Calculated properties

Na2AgInBr6 (space group R3)
functional: r2SCAN+rVV10
m*_DOS (electrons): 0.41 m₀
effective conduction band density of states (300 K): 6.7e+18 cm^-3
ΔE to next CB: 3.31 eV
effective mass of holes: 2.4 m₀
effective hole mass for density of states calculations: 5.4 m₀
effective DOS N_v (T = 300 K): 3.1e+20 cm^-3

orthorhombic Ba2LaCu2CoO7 (space group Pmmm, No. 47)
functional: r2SCAN+U
m*_DOS (electrons): 1.6 m₀
effective conduction band density of states (300 K): 4.9e+19 cm^-3
energy distance to the next-lowest conduction band with the same spin orientation: 0.12 eV
effective mass of holes: 0.64 m₀
effective hole mass for density of states calculations: 2.8 m₀
effective DOS N_v (T = 300 K): 1.2e+20 cm^-3

rhombohedral Ag3SF (space group R3, No. 146)
functional: r2SCAN
m*_DOS (electrons): 0.31 m₀
effective conduction band density of states (300 K): 4.2e+18 cm^-3
ΔE to next CB: 3.13 eV
effective mass of holes: 1.4 m₀
effective hole mass for density of states calculations: 5.4 m₀
effective DOS N_v (T = 300 K): 3.1e+20 cm^-3

C5H10N2S5 (space group P-1)
functional: r2SCAN+rVV10
m*_DOS (electrons): 3.8 m₀
effective conduction band density of states (300 K): 1.8e+20 cm^-3
ΔE to next CB: 0.05 eV
effective mass of holes: 18 m₀
effective hole mass for density of states calculations: 13 m₀
effective DOS N_v (T = 300 K): 1.2e+21 cm^-3

Sr3Zn2O4Cl2 (space group I4/mmm)
functional: r2SCAN
m*_DOS (electrons): 0.65 m₀
effective conduction band density of states (300 K): 1.3e+19 cm^-3
ΔE to next CB: 1.91 eV
effective mass of holes: 0.74 m₀
effective hole mass for density of states calculations: 1.9 m₀
effective DOS N_v (T = 300 K): 6.5e+19 cm^-3

BaNiPuS4 (space group P-1)
functional: r2SCAN
m*_DOS (electrons): 4.4 m₀
effective conduction band density of states (300 K): 2.3e+20 cm^-3
energy distance to the next-lowest conduction band with the same spin orientation: 0.00 eV
effective mass of holes: 12 m₀
effective hole mass for density of states calculations: 11 m₀
effective DOS N_v (T = 300 K): 9.5e+20 cm^-3

PbTiO4 (space group I41md)
functional: r2SCAN
m*_DOS (electrons): 0.56 m₀
effective conduction band density of states (300 K): 1.1e+19 cm^-3
ΔE to next CB: 0.00 eV
effective mass of holes: 1.9 m₀
effective hole mass for density of states calculations: 1.9 m₀
effective DOS N_v (T = 300 K): 6.7e+19 cm^-3

monoclinic Na2CaNpTe4 (space group P2/m, No. 10)
functional: r2SCAN+rVV10
m*_DOS (electrons): 2.7 m₀
effective conduction band density of states (300 K): 1.1e+20 cm^-3
energy distance to the next-lowest conduction band with the same spin orientation: 0.08 eV
effective mass of holes: 1.3 m₀
effective hole mass for density of states calculations: 3.2 m₀
effective DOS N_v (T = 300 K): 1.5e+20 cm^-3

Er3CuSiS7 (space group P63)
functional: r2SCAN
m*_DOS (electrons): 1.2 m₀
effective conduction band density of states (300 K): 3.4e+19 cm^-3
ΔE to next CB: 0.52 eV
effective mass of holes: 1.3 m₀
effective hole mass for density of states calculations: 2.2 m₀
effective DOS N_v (T = 300 K): 8.2e+19 cm^-3

tetragonal Ra2UTiO6 (space group I4/mmm, No. 139)
functional: r2SCAN+U
m*_DOS (electrons): 7.2 m₀
effective conduction band density of states (300 K): 4.8e+20 cm^-3
energy distance to the next-lowest conduction band with the same spin orientation: 0.00 eV
effective mass of holes: 45 m₀
effective hole mass for density of states calculations: 26 m₀
effective DOS N_v (T = 300 K): 3.4e+21 cm^-3

monoclinic YSc3S6 (space group P2_1/m, No. 11)
functional: r2SCAN
m*_DOS (electrons): 1.1 m₀
effective conduction band density of states (300 K): 2.8e+19 cm^-3
ΔE to next CB: 0.45 eV
effective mass of holes: 0.68 m₀
effective hole mass for density of states calculations: 0.92 m₀
effective DOS N_v (T = 300 K): 2.2e+19 cm^-3

cubic SrCr3Ti4O12 (space group Im-3, No. 204)
functional: r2SCAN+U
m*_DOS (electrons): 1.1 m₀
effective conduction band density of states (300 K): 3e+19 cm^-3
energy distance to the next-lowest conduction band with the same spin orientation: 0.06 eV
effective mass of holes: 6.3 m₀
effective hole mass for density of states calculations: 11 m₀
effective DOS N_v (T = 300 K): 9.4e+20 cm^-3

orthorhombic BaNiS2 (space group Cmcm, No. 63)
functional: r2SCAN
m*_DOS (electrons): 0.70 m₀
effective conduction band density of states (300 K): 1.5e+19 cm^-3
ΔE to next CB: 1.29 eV
effective mass of holes: 2.9 m₀
effective hole mass for density of states calculations: 4.9 m₀
effective DOS N_v (T = 300 K): 2.7e+20 cm^-3

cubic Fr2AuSbCl6 (space group Fm-3m, No. 225)
functional: r2SCAN+rVV10
m*_DOS (electrons): 0.70 m₀
effective conduction band density of states (300 K): 1.5e+19 cm^-3
ΔE to next CB: 2.73 eV
effective mass of holes: 0.32 m₀
effective hole mass for density of states calculations: 0.95 m₀
effective DOS N_v (T = 300 K): 2.3e+19 cm^-3

cubic Ba4As2S (space group Fd-3m, No. 227)
functional: r2SCAN+rVV10
m*_DOS (electrons): 0.42 m₀
effective conduction band density of states (300 K): 6.9e+18 cm^-3
ΔE to next CB: 0.57 eV
effective mass of holes: 3.8 m₀
effective hole mass for density of states calculations: 5.5 m₀
effective DOS N_v (T = 300 K): 3.3e+20 cm^-3

FrAl5S8 (space group C2/m)
functional: r2SCAN
m*_DOS (electrons): 1.0 m₀
effective conduction band density of states (300 K): 2.5e+19 cm^-3
ΔE to next CB: 0.50 eV
effective mass of holes: 0.90 m₀
effective hole mass for density of states calculations: 2.0 m₀
effective DOS N_v (T = 300 K): 6.9e+19 cm^-3

rhombohedral AcAlF6 (space group R-3m, No. 166)
functional: r2SCAN
m*_DOS (electrons): 0.45 m₀
effective conduction band density of states (300 K): 7.6e+18 cm^-3
ΔE to next CB: 1.62 eV
effective mass of holes: 2.7 m₀
effective hole mass for density of states calculations: 3.3 m₀
effective DOS N_v (T = 300 K): 1.5e+20 cm^-3

triclinic NaMo3O4(PO4)3 (space group P-1, No. 2)
functional: r2SCAN+U
m*_DOS (electrons): 8.4 m₀
effective conduction band density of states (300 K): 6.1e+20 cm^-3
energy distance to the next-lowest conduction band with the same spin orientation: 0.00 eV
energy offset to the CBM of the other spin channel: 0.02 eV
effective mass of holes: 6.0 m₀
effective hole mass for density of states calculations: 4.7 m₀

hexagonal TmHBrCl (space group P6_3mc, No. 186)
functional: r2SCAN+rVV10
m*_DOS (electrons): 4.2 m₀
effective conduction band density of states (300 K): 2.1e+20 cm^-3
ΔE to next CB: 0.00 eV
effective mass of holes: 1.5 m₀
effective hole mass for density of states calculations: 2.6 m₀
effective DOS N_v (T = 300 K): 1e+20 cm^-3

orthorhombic La2YAuTe5 (space group Cmc2_1, No. 36)
functional: r2SCAN+rVV10
m*_DOS (electrons): 0.47 m₀
effective conduction band density of states (300 K): 8e+18 cm^-3
ΔE to next CB: 0.30 eV
effective mass of holes: 0.28 m₀
effective hole mass for density of states calculations: 0.39 m₀
effective DOS N_v (T = 300 K): 6.1e+18 cm^-3

monoclinic Rb2LiPaTe4 (space group P2/m, No. 10)
functional: r2SCAN+rVV10
m*_DOS (electrons): 17 m₀
effective conduction band density of states (300 K): 1.7e+21 cm^-3
ΔE to next CB: 0.00 eV
effective mass of holes: 1.8 m₀
effective hole mass for density of states calculations: 4.3 m₀
effective DOS N_v (T = 300 K): 2.3e+20 cm^-3

Ba2MnZrTe5 (space group Cmc21)
functional: r2SCAN+rVV10
m*_DOS (electrons): 0.92 m₀
effective conduction band density of states (300 K): 2.2e+19 cm^-3
energy distance to the next-lowest conduction band with the same spin orientation: 0.11 eV
effective mass of holes: 1.2 m₀
effective hole mass for density of states calculations: 1.4 m₀
effective DOS N_v (T = 300 K): 4.2e+19 cm^-3

C10H6Cl4GaNSe2 (space group P-1)
functional: r2SCAN+rVV10
m*_DOS (electrons): 5.9 m₀
effective conduction band density of states (300 K): 3.6e+20 cm^-3
ΔE to next CB: 0.18 eV
effective mass of holes: 5.0 m₀
effective hole mass for density of states calculations: 5.6 m₀
effective DOS N_v (T = 300 K): 3.3e+20 cm^-3

tetragonal KTaN2 (space group I-42d, No. 122)
functional: r2SCAN
m*_DOS (electrons): 1.3 m₀
effective conduction band density of states (300 K): 3.9e+19 cm^-3
ΔE to next CB: 0.26 eV
effective mass of holes: 1.1 m₀
effective hole mass for density of states calculations: 2.0 m₀
effective DOS N_v (T = 300 K): 6.9e+19 cm^-3

orthorhombic RbMg2Cd2Sb3 (space group Pmmm, No. 47)
functional: r2SCAN+rVV10
m*_DOS (electrons): 0.16 m₀
effective conduction band density of states (300 K): 1.6e+18 cm^-3
ΔE to next CB: 0.72 eV
effective mass of holes: 0.52 m₀
effective hole mass for density of states calculations: 1.1 m₀
effective DOS N_v (T = 300 K): 2.8e+19 cm^-3

tetragonal RbClF4 (space group I4/mcm, No. 140)
functional: r2SCAN
m*_DOS (electrons): 1.8 m₀
effective conduction band density of states (300 K): 6.1e+19 cm^-3
ΔE to next CB: 0.24 eV
effective mass of holes: 26 m₀
effective hole mass for density of states calculations: 27 m₀
effective DOS N_v (T = 300 K): 3.5e+21 cm^-3

monoclinic Li3Y2AcS6 (space group C2/m, No. 12)
functional: r2SCAN
m*_DOS (electrons): 0.92 m₀
effective conduction band density of states (300 K): 2.2e+19 cm^-3
ΔE to next CB: 0.45 eV
effective mass of holes: 1.1 m₀
effective hole mass for density of states calculations: 1.7 m₀
effective DOS N_v (T = 300 K): 5.5e+19 cm^-3

monoclinic C21H17AsO (space group P2_1, No. 4)
functional: r2SCAN+rVV10
m*_DOS (electrons): 11 m₀
effective conduction band density of states (300 K): 9.1e+20 cm^-3
ΔE to next CB: 0.00 eV
effective mass of holes: 25 m₀
effective hole mass for density of states calculations: 12 m₀
effective DOS N_v (T = 300 K): 1.1e+21 cm^-3

tetragonal potassium hexachlororhenate (space group P4/mnc, No. 128)
functional: r2SCAN+rVV10
m*_DOS (electrons): 2.9 m₀
effective conduction band density of states (300 K): 1.3e+20 cm^-3
energy distance to the next-lowest conduction band with the same spin orientation: 0.12 eV
effective mass of holes: 2.1 m₀
effective hole mass for density of states calculations: 3.0 m₀
effective DOS N_v (T = 300 K): 1.3e+20 cm^-3

cubic Na10SrSi12 (space group I-43m, No. 217)
functional: r2SCAN
m*_DOS (electrons): 2.3 m₀
effective conduction band density of states (300 K): 8.6e+19 cm^-3
ΔE to next CB: 0.34 eV
effective mass of holes: 1.9 m₀
effective hole mass for density of states calculations: 4.7 m₀
effective DOS N_v (T = 300 K): 2.5e+20 cm^-3

monoclinic AgZn2WO6 (space group P2_1/c, No. 14)
functional: r2SCAN
m*_DOS (electrons): 3.4 m₀
effective conduction band density of states (300 K): 1.6e+20 cm^-3
energy distance to the next-lowest conduction band with the same spin orientation: 0.00 eV
effective mass of holes: 3.9 m₀
effective hole mass for density of states calculations: 5.8 m₀
effective DOS N_v (T = 300 K): 3.5e+20 cm^-3

trigonal KPbDyBr6 (space group P-31c, No. 163)
functional: r2SCAN+rVV10
m*_DOS (electrons): 3.2 m₀
effective conduction band density of states (300 K): 1.4e+20 cm^-3
ΔE to next CB: 0.00 eV
effective mass of holes: 5.9 m₀
effective hole mass for density of states calculations: 11 m₀
effective DOS N_v (T = 300 K): 8.7e+20 cm^-3